Within HSE06 ΔSCF on r2SCAN+rVV10 geometries, a surface Si atom (bonded to F and 3 Si; 1.6 Å below the surface's top heavy atom; one of 9 alike) of Si(111):F with a single F on every topmost Si atom (remark: an idealized termination) is found to have a core-level Si 2p3/2 binding energy (from the vacuum level, calibrated to one measured line) of 107.12 eV and a core-level Si 2p3/2 binding-energy shift (relative to the substrate's own line) of 0.94 eV.
La-doped wurtzite GaN with La on 41.7% of cation sites (stress-free, one quasi-random Ga28La20N48 cell) was studied in PBEsol (remark: the same calculation in r2SCAN+rVV10 missed its lab check), where its optical permittivity perpendicular to c equals 7.79 and its optical permittivity along c equals 7.78.
An O atom (neighbours Zn at 1.85 Å (which has 3 O), Ga at 1.92 Å (4 O), Zn at 2.14 Å (4 O), In at 2.41 Å (6 O); 1.92 Å from the defect) at an O vacancy (charge +2; the missing O was bonded to 1 Ga and 2 Zn; nearest metals Zn at 2.0 Å, Zn at 2.0 Å, Ga at 2.6 Å, Ga at 2.9 Å and In at 3.7 Å) in InGaZnO₄ in the amorphous phase was studied in r2SCAN with a full core hole (remark: such values missed their lab check; a learned potential made the glass; includes a lasting rearrangement of the glass), where its shift of the onset of the O K-edge absorption (relative to the same atom without the defect) equals 0.36 eV and its shift of the centroid of the O K-edge absorption (relative to the same atom without the defect) equals -0.15 eV.
A freestanding 1.07 nm (001) film of titanium disilicide (Fddd, orthorhombic) (with a the shortest axis and c the longest, 5 atomic layers, with 5.1 H atoms/nm² adsorbed in an ordered layer on the top face, 300 K, current along [100]) was studied in r2SCAN (remark: not checked against measurements), where its ballistic conductance per width equals 5.54 G₀/nm, its ballistic conductance per cross-sectional area equals 0.403 ×10¹⁵ S/m², its ratio to the bulk's ballistic conductance per area equals 0.602 and its ratio to the bulk's conductivity (at the same constant relaxation time) equals 0.394.
Within r2SCAN, an In atom (neighbours O at 2.08, 2.16, 2.18, 2.21, 2.28 and 2.31 Å; nearest metal Zn at 3.04 Å; 4.99 Å from the defect) at an O vacancy (charge +1; the missing O was bonded to 4 Zn; nearest metals Zn at 1.9 Å, Zn at 1.9 Å, Zn at 2.0 Å, Zn at 2.4 Å and Zn at 3.4 Å) in amorphous InZnO_x (In/Zn = 1/2) (remark: a learned potential made the glass; it may ionize in a larger cell; this form is never the stable one in HSE06) is found to have a net s spin on the atom (in its PAW sphere) of 0.003 electrons, a net p spin on the atom (in its PAW sphere) of 0.001 electrons and a net d spin on the atom (in its PAW sphere) of 0.001 electrons.
P42/nmc HfO₂ containing 1.56% uncompensated V_O per O site (clamped to the polar phase's (001) plane at -2% biaxial strain, in its own lowest orientation, Hf32O63 cell) was studied in r2SCAN (remark: the same calculation in r2SCAN+rVV10 missed its lab check; functionals disagree widely), where its mean static permittivity (at fixed strain) equals 102.2, its static permittivity normal to the film (at fixed strain, with its fourfold axis along the film's normal) equals 16.6, its lowest principal static permittivity (at fixed strain) equals 16.6, its middle principal static permittivity (at fixed strain) equals 112.2 and its highest principal static permittivity (at fixed strain) equals 177.9.
Within r2SCAN on r2SCAN+rVV10 geometries, reacted SiF4 (split into F3Si (on W) and F (on W)) on bare W(110) (coverage 0.88 per nm²) (remark: other products may be lower) is found to have a work function with the adsorbate of 5.25 eV.
Ti(NH)Br* dissociation to Ti(NH)* + Br* on the TiN(100) surface exposing both N and Ti was studied in rev-vdW-DF2 (remark: this method puts whole depositions too far uphill), where its reaction energy (each species adsorbed separately) equals 1.39 eV.
The reaction MoO2Cl2 → MoO2Cl* + Cl* at a full inhibitor layer of (dimethylamino)trimethylsilane (bound by SiMe3(NMe2) → SiC5H14N* + ½ H2; 2.0 per nm²) on bare Co(0001) surface (1.47 nm² cell) was studied in rev-vdW-DF2//r2SCAN+rVV10 (remark: not checked against measurements; from a constrained structure, not a true saddle), where its transition-state energy (relative to the separated reactants) equals -2.35 eV and its activation barrier (from the adsorbed state) equals 0.02 eV.
wurtzite Al0.67Sc0.33N with La on 16.7% of the cation sites ((0001) film at -1% biaxial strain, one quasi-random Al24Sc16La8N48 cell, lowest unconstrained path found for polarization reversal in 48 formula units) was studied in PBEsol (remark: not checked against measurements), where its switching barrier equals 33.1 meV per formula unit.
the gas-phase reaction MnCp2 → MnCp + Cp was studied in PBE0-D3(BJ) (remark: not checked against measurements; a ground state's spin is unsure), where its bond dissociation enthalpy at 298 K equals 281.9 kJ/mol and its reaction entropy at 298 K and 1 bar equals 154 J/(mol K).
Within rev-vdW-DF2, Mo(N(CH3)2)2 adsorbed on Si-terminated hexagonal MoSi2(10-11) (remark: this method missed its lab check) is found to have a formation energy (against Mo(s), CH4(g), NH3(g) and H2(g)) of 2.48 eV.
Within HSE06, Sr-Si co-doped wurtzite GaN with 4.17% Sr and 4.17% Si on the cation sites (stress-free, one quasi-random Ga44Sr2Si2N48 cell, single domain) (remark: not checked against measurements) is found to have a piezoelectric constant e33 of 0.75 C/m², a piezoelectric constant e31 of -0.38 C/m², a piezoelectric constant e15 of -0.32 C/m² and a piezoelectric constant e31,f of a clamped film of -0.58 C/m².
Within HSE06, a strontium atom occupying a gallium lattice site in wurtzite gallium nitride (P6₃mc, hexagonal) (net spin 1 μB at charge 0 and 0 μB at charge -1) (remark: such values missed their lab check) is found to have an emission width at 0 K (electron capture at charge 0) of 0.39 eV.
A rhodium atom occupying an aluminum lattice site in zincblende aluminum arsenide was studied in HSE06, where its emission width at 300 K (electron capture at charge +1) equals 0.30 eV.
Within RPBE//r2SCAN+rVV10, the reaction H* + H* → H2(g) (recombinative desorption) at facing atoms of two dimer rows (Ge-H and Ge-H) on H/Si(001)-(2×1) (2.36 nm² cell) (remark: not checked against measurements; the path was followed in a higher electronic state) is found to have a reaction energy (to the adsorbed products, before desorption) of 1.52 eV and a desorption energy of the gaseous product of -0.04 eV.